Calculated properties

r2SCAN gives tetragonal MgPd5P (space group P4/mmm, no. 123) (remark: not checked against measurements) a spin-summed Fermi surface area of 16.7 Å⁻², an average Fermi velocity of 6.60 ×10⁵ m/s and a DOS at EF of 0.255 states/(eV atom).

RPBE gives ReBe2 (space group P63/mmc) (remark: not checked against measurements) a spin-summed Fermi surface area of 31.5 Å⁻², an average Fermi velocity of 5.96 ×10⁵ m/s and a DOS at EF of 0.362 states/(eV atom).

HSE06 predicts that rhombohedral Al5Mo (space group R-3c, no. 167) (remark: not checked against measurements) has a spin-summed Fermi surface area of 14.0 Å⁻², an average Fermi velocity of 7.77 ×10⁵ m/s and a DOS at EF of 0.207 states/(eV atom).

TASK gives stage-1 LiC6 (remark: not checked against measurements) a spin-summed Fermi surface area of 24.5 Å⁻², an average Fermi velocity of 9.40 ×10⁵ m/s and a DOS at EF of 0.150 states/(eV atom).

PBEsol predicts that epsilon-CoSi (remark: not checked against measurements) has a spin-summed Fermi surface area of 3.08 Å⁻², an average Fermi velocity of 1.78 ×10⁵ m/s and a DOS at EF of 0.158 states/(eV atom).

PBEsol gives D022 TaPd3 (remark: not checked against measurements) a spin-summed Fermi surface area of 20.5 Å⁻², an average Fermi velocity of 6.07 ×10⁵ m/s and a DOS at EF of 0.340 states/(eV atom).

r2SCAN with spin–orbit coupling gives cubic CaCu4In (space group F-43m, no. 216) (remark: not checked against measurements) a spin-summed Fermi surface area of 25.8 Å⁻², an average Fermi velocity of 6.26 ×10⁵ m/s and a DOS at EF of 0.472 states/(eV atom).

r2SCAN with spin–orbit coupling predicts that LiPd2Sn (space group Fm-3m) (remark: not checked against measurements; the lattice has imaginary phonons at 295 K in one or more functionals) has a spin-summed Fermi surface area of 36.8 Å⁻², an average Fermi velocity of 9.73 ×10⁵ m/s and a DOS at EF of 0.374 states/(eV atom).

r2SCAN gives tetragonal CaPt2Ge2 (space group P4/nmm, no. 129) (remark: not checked against measurements; the lattice has imaginary phonons at 295 K in one or more functionals) a spin-summed Fermi surface area of 22.6 Å⁻², an average Fermi velocity of 6.58 ×10⁵ m/s and a DOS at EF of 0.413 states/(eV atom).

r2SCAN with spin–orbit coupling predicts that LuNi2Si2 (space group I4/mmm) (remark: not checked against measurements) has a spin-summed Fermi surface area of 31.4 Å⁻², an average Fermi velocity of 5.36 ×10⁵ m/s and a DOS at EF of 0.634 states/(eV atom).

TASK gives hexagonal ReB2 (remark: not checked against measurements) a spin-summed Fermi surface area of 27.2 Å⁻², an average Fermi velocity of 9.20 ×10⁵ m/s and a DOS at EF of 0.187 states/(eV atom).

r2SCAN with spin–orbit coupling predicts that β-brass (CuZn) (space group Pm-3m) (remark: not checked against measurements) has a spin-summed Fermi surface area of 42.9 Å⁻², an average Fermi velocity of 14.2 ×10⁵ m/s and a DOS at EF of 0.235 states/(eV atom).

LAK predicts that rock-salt NbC (space group Fm-3m) (remark: not checked against measurements) has a spin-summed Fermi surface area of 42.7 Å⁻², an average Fermi velocity of 8.73 ×10⁵ m/s and a DOS at EF of 0.345 states/(eV atom).

TASK gives monoclinic Al8Mo3 (space group C2/m, no. 12) (remark: not checked against measurements; it has a gap in HSE06, so may be no metal) a spin-summed Fermi surface area of 0.588 Å⁻², an average Fermi velocity of 2.62 ×10⁵ m/s and a DOS at EF of 0.0288 states/(eV atom).

HSE06 gives MgCuSn (space group F-43m) (remark: not checked against measurements) a spin-summed Fermi surface area of 28.6 Å⁻², an average Fermi velocity of 12.3 ×10⁵ m/s and a DOS at EF of 0.294 states/(eV atom).

RPBE predicts that AuCu3-type YIn3 (space group Pm-3m) (remark: not checked against measurements) has a spin-summed Fermi surface area of 26.2 Å⁻², an average Fermi velocity of 9.01 ×10⁵ m/s and a DOS at EF of 0.544 states/(eV atom).